Simulation summary

crystal & symmetry & case & theory & remark & ionisation energy [eV] \\
\hline
TiS3 (titanium trisulfide) & - & neutral Ti(S) (4-fold site) in a sheet, simulation box of 32 atoms & HSE06 & doubtful & 6.48 \\
CrGaSe3 & #11 & two-dimensional crystal, 2L & rVV10 & - & 5.54 \\
SiS (silicon monosulfide) & #36 & two-dimensional crystal, 1L & HSE06+D3 & - & 5.51 \\
Ga2Se3 (gallium(III) selenide) & #12 & two-dimensional crystal, 1L & r2SCAN+D3(BJ) & - & 5.46 \\
hexagonal lanthanum bromide & - & (0001)-oriented surface, slab thickness = 11.1 Å & PBEsol & - & 6.43 \\
Mg3S2Se & Cc & (010) surface, 6.1 Å film & SCAN+rVV10 & - & 6.18 \\
K2PbSSe & #11 & (010)-oriented surface, slab thickness = 6.5 Å & HSE06 & - & 4.21 \\
CdHg2SSe2 & Cmc21 & (100) surface, 12.8 Å film & HISS & - & 6.47 \\